Calculated properties

## a-HfO2 (6.7 OH/nm²), reaction O-H* + Hf(NEtMe)4 → O-Hf(NEtMe)3* + HNEtMe (Hf(NEtMe)4 = tetrakis(ethylmethylamido)hafnium) at a full inhibitor layer of aniline (bound by aniline + OH* → C6H6N* + H2O; 4.2 per nm²), less one molecule per cell,, simulation cell cross-section 1.19 nm²
r2SCAN+rVV10 results
remark: not checked against measurements; a surface atom is drawn up, over an unknown barrier; an unconfirmed saddle; crowded by its periodic images; one patch of a glass that a learned potential made
energy barrier with respect to the adsorbed state: 1.27 eV

## H-terminated Si(001)-(2×1) except at the reaction site, reaction SiH2Cl* → SiH* + HCl(g) (elimination from an adsorbed fragment; the group's Cl leaves with one of its own H atoms) at the two atoms of one dimer (Si-SiH2Cl and Si-H), periodic surface cell, 2.36 nm²
RPBE//r2SCAN+rVV10 results
remark: not checked against measurements
net reaction energy to the desorbed, separated products: 2.53 eV
ΔE_rxn (adsorbed products, before desorption): 2.64 eV
E_des of the gaseous product: -0.12 eV

## a free-standing (001) film of 5 cation layers cut from brookite (Pbca) TiO2, indexed on a 9.2 × 5.4 × 5.1 Å cell, bare
r2SCAN+rVV10 results
remark: not checked against measurements; the k-mesh can miss a band edge
two-surface average ionization energy (IE): 7.55 eV
electron affinity E_vac − EC (avg. of both sides): 4.74 eV
calculated energy band gap (counting any surface states): 2.82 eV

## NbPS [Immm], r2SCAN-optimized geometry with lattice parameters a < b < c
DFT-r2SCAN results
resistivity–mean free path product for transport along a, constant-λ approximation: 18.3 ×10⁻¹⁶ Ω m²
(ρ₀λ)_b, constant mean free path: 18.4 ×10⁻¹⁶ Ω m²
(ρ₀λ)_c, constant mean free path: 44.1 ×10⁻¹⁶ Ω m²
resistivity-mean free path product ρλ in the constant-λ approximation (from the orientationally averaged conductivity): 22.8 ×10⁻¹⁶ Ω m²

## a-InGaZnO (In:Ga:Zn = 1:2:1), O atom (neighbours Ga at 1.85 Å (which has 4 O), In at 2.03 Å (4 O), In at 2.13 Å (5 O); 5.2 Å from the defect) at an O vacancy holding one H (charge 0; as H on metal; the missing O was bonded to 1 In and 2 Ga; nearest metals Ga at 1.9 Å, In at 2.1 Å, Ga at 2.6 Å, Zn at 2.7 Å and In at 3.3 Å)
DFT-r2SCAN results
remark: not checked against measurements; a learned potential made the glass; this form is never the stable one in HSE06
isotropic ¹⁷O hyperfine constant a_iso: -23.6 MHz
¹⁷O hyperfine tensor eigenvalue closest to zero: -15.3 MHz
¹⁷O hyperfine principal value (intermediate in magnitude): -15.7 MHz
¹⁷O hyperfine principal value (largest in magnitude): -39.7 MHz

## bare Ru(0001) surface, Si atom (bonded to 3 H and N) of intact adsorbed SiH3(NiPr2), adsorption density 0.99 nm⁻²
PBEsol ΔSCF on r2SCAN+rVV10 geometries results
remark: not checked against measurements; at best metastable, as a reacted form is lower; the hole is probably overscreened in this small cell; a charge-transfer final state, so the main line may lie higher
Si 2p3/2 XPS chemical shift vs. Si bonded to 3 H and N in the free SiH3(NiPr2) molecule, corrected by adding the work function of the surface without the adsorbate: -0.33 eV

## AlH(CH3)2F* → Al(CH3)2F* + H* on Al/Ir-terminated IrAl(110)
rev-vdW-DF2 results
dTS(Al-H), breaking bond: 2.80 Å
magnitude of the imaginary vibrational wavenumber at the saddle point, slab kept rigid: 342 cm^-1
total net Bader charge of the adsorbed species in the TS geometry: 0.06 e
ΔZPE‡ (forward): -0.07 eV

## pristine NiAl (110) facet, surface Ni atom (bonded to H, 6 Al and 4 Ni; 0.1 Å below the adsorbate-free surface's top heavy atom; one of 2 alike) beside adsorbed atomic H, adsorption density 1.08 nm⁻²
PBEsol ΔSCF on r2SCAN+rVV10 geometries results
remark: its lab check passed, but had no case like this
Ni 2p3/2 BE (vs. EF, one-point calibration to experiment): 852.72 eV
Ni 2p3/2 CLS relative to the substrate component: -0.15 eV

## vacuum-separated Hf0.5Zr0.5O2 (110) slab containing 8 cation planes and constructed from the non-centrosymmetric orthorhombic structure (space group Pca2_1), c as the polar axis, Hf layers alternating with Zr layers, each surface carrying 2 adsorbed H2O per 37 Å²
r2SCAN+rVV10 results
remark: not checked against measurements; sensitive to the arrangement of H
cation Bader charge averaged over cation layer 7 (layer 1 at the face with the higher vacuum level): 2.67 e
cation Bader charge averaged over cation layer 8 (layer 1 at the face with the higher vacuum level): 2.67 e

## amorphous Si3N4 with 4.3 NH2 and 4.3 NH per nm², reaction N-[C3H7Cl2Si]* + Ru(EtCp)2 → N-Ru(EtCp)* + [C3H7Cl2Si]EtCp (Ru(EtCp)2 = bis(ethylcyclopentadienyl)ruthenium) at a full inhibitor layer of trichloro(propyl)silane (bound by Si(nPr)Cl3 + H* → SiC3H7Cl2* + HCl; 2.6 per nm²), less one molecule per cell,, 1.16 nm² cell
ωB97M-V//r2SCAN+rVV10 results
remark: not checked against measurements; a spectator ligand has slipped on or left its metal; from a constrained structure, not a true saddle; its edge-sharing tetrahedra may be unusually reactive; one patch of a glass that a learned potential made; the slab has a lower form
saddle-point energy relative to the isolated reactants: 3.30 eV
energy barrier with respect to the adsorbed state: 4.19 eV

## sliding vdW heterobilayer (top layer SnSe2, bottom layer HfSe2, 0° twist, initial stacking AbC AbC, final stacking AbC BcA), stacking listed bottom to top, anions in uppercase, layers strained to a common in-plane lattice constant
optB86b-vdW results
remark: not checked against measurements
lattice constant: 3.777 Å
change in the electrostatic potential jump, upper minus lower vacuum: -42.1 mV
switchable out-of-plane polarization P_2D (half the absolute change in dipole per area): 0.186 pC/m

## HCl* on Cu(111)
RPBE//rev-vdW-DF2 results
remark: the same calculation in rev-vdW-DF2 missed its lab check
binding energy to the surface (negative if bound): 0.05 eV

## single gas-phase pair of neutral H and K atoms, lowest-energy state found, classical scattering from the repulsive branch, as a function of c.m. collision energy
scalar-relativistic Hartree-Fock results
remark: not checked against measurements
transport cross section at 100 eV: 0.846 Å²
transport cross section at 300 eV: 0.347 Å²
transport cross section at 1000 eV: 0.0970 Å²
transport cross section at 3000 eV: 0.0251 Å²

## a-InGaZnO (In:Ga:Zn = 3:1:1) with one O atom replaced by N, at an O position whose bonds measured 1.85 and 1.95 Å to Ga and 2.16 Å to In before the defect was introduced
HSE06 (relaxed in HSE06) results
remark: a learned potential made the glass; not checked against measurements, and a related check on crystals missed; one site in one model
donor ionization energy (+1/0): -0.01 eV
E_CBM - E(0/-1): -0.20 eV
E(+1/-1) - E_VBM: 2.17 eV
E(+1/0) - E_VBM: 2.08 eV
acceptor ionization energy (0/-1): 2.27 eV

## amorphous InGaZnO4 generated with a cooling rate of 270 K/ps, O atom (bonded to 1 In, 2 Ga and 1 Zn; 2.78 Å from the defect) at an O vacancy holding one H (charge +1; as H on metal; the missing O was bonded to 2 In and 1 Ga; nearest metals Ga at 1.9 Å, In at 2.1 Å, In at 2.5 Å, Ga at 3.5 Å and In at 3.5 Å)
LAK on r2SCAN geometries results
remark: such values missed their lab check; a learned potential made the glass
¹⁷O NMR quadrupolar coupling parameter C_Q: 2.88 MHz

## germanium-I, H_{i} defect, charge +1, defect conc. 1E20 cm-3, w/o free-carrier scattering
PBEsol (partly with r2SCAN force constants) + T-matrix and Boltzmann transport results
remark: the same calculation in r2SCAN missed its lab check on dopants that give free carriers; the host's gap nearly or wholly closes in this functional; rough, as an atom is too loosely held to be harmonic
defect contribution to the mean phonon scattering rate at 0.5 THz: 0.0047 ns⁻¹
defect contribution to the mean phonon scattering rate at 1 THz: 0.095 ns⁻¹
defect contribution to the mean phonon scattering rate at 1.5 THz: 19 ns⁻¹
defect contribution to the mean phonon scattering rate at 2 THz: 37 ns⁻¹
defect contribution to the mean phonon scattering rate at 3 THz: 16 ns⁻¹
defect contribution to the mean phonon scattering rate at 4 THz: 2.6 ns⁻¹

## Zn_Ga in free-standing monolayer GaS
r2SCAN+rVV10 results
remark: such values missed their lab check
E(+1/0) - E_VBM: 0.30 eV
donor ionization energy (+1/0): 2.50 eV
ε(+1/0) vs. vacuum: -6.19 eV
acceptor ionization energy (0/-1): 1.00 eV
E_CBM - E(0/-1): 1.81 eV
ε(0/-1) vs. vacuum: -5.49 eV

## α-cristobalite SiO2(101) with 4.9 single silanols per nm², C atom (in C4H13HfN2O; bonded to 3 H and N; C-N 1.45 Å) of the adsorbed product of the step O-Hf(C5H5)(NMe2)2* + H2O → O-Hf(NMe2)2(OH)* + CpH (earlier: HfCp(NMe2)3 binds at O-H and loses NMe2 as HNMe2), coverage 0.61 per nm²
r2SCAN+rVV10 results
remark: the product may have lower forms
length of the C–H bond: 1.10 Å
height z (z = 0 at the top heavy atom of the adsorbate-free surface): 3.9 Å

## monoclinic zirconia, Cl_{O} defect, ground-state structure at each charge state q
DFT-r2SCAN results
remark: one charge would lose its carrier to a band; not checked against measurements
acceptor ionization energy (0/-1): 4.21 eV
linear pressure coefficient of ε(0/-1) − E_VBM: 16 meV/GPa
pressure coefficient of EC − ε(0/-1): -16 meV/GPa

## amorphous Ga2O3 (a-Ga2O3), O atom (bonded to 3 Ga; 3.04 Å from the defect) at interstitial H (charge -1; as a hydroxyl; nearest metals Ga at 2.4 Å, Ga at 2.7 Å, Ga at 2.8 Å, Ga at 2.9 Å and Ga at 3.1 Å)
HSE06 on r2SCAN geometries results
remark: such values missed their lab check; a learned potential made the glass; metals trap two of the electrons, and in HSE06 such forms are almost never as stable as charge +1
¹⁷O NMR quadrupolar coupling parameter C_Q: 5.33 MHz

## clean Si(001)-(2×1) apart from the reaction site, reaction I* + H* → HI(g) (recombinative desorption) at the two atoms of one dimer (Ge-I and Ge-H), periodic surface cell, 2.36 nm²
RPBE//r2SCAN+rVV10 results
remark: r2SCAN+rVV10 missed its lab check on barriers
ΔE‡: 1.47 eV
activation energy of the reverse reaction starting from the adsorbed products: 0.02 eV
maximum uphill energy along the full pathway through desorption, from any state to any later one: 1.55 eV

## an adlayer of SiCl on Ru/Si-terminated CsCl-type RuSi(110), 0.97 nm² cell
rev-vdW-DF2 results
Φ(θ = 1.0 nm⁻²): 5.07 eV
Bader net charge per adsorbed species (mean) at 1.0/nm²: 0.44 e
Φ(θ = 3.1 nm⁻²): 4.98 eV
Bader net charge per adsorbed species (mean) at 3.1/nm²: 0.44 e
Φ(θ = 4.1 nm⁻²): 5.36 eV
Bader net charge per adsorbed species (mean) at 4.1/nm²: 0.20 e

## Cu adatom defect in free-standing monolayer MoSe2 (2H phase)
dielectric-dependent range-separated hybrid r2SCAN results
remark: such values missed their lab check
E(+1/0) - E_VBM: 1.40 eV
donor ionization energy (+1/0): 1.03 eV
ε(+1/0) vs. vacuum: -4.58 eV

## iridium [Fm-3m], Al solute
optB86b-vdW on r2SCAN geometries results
remark: the same calculation in r2SCAN missed its lab check on differences between solutes
equilibrium activation energy for diffusion by the vacancy mechanism, relative to its most stable site: 4.11 eV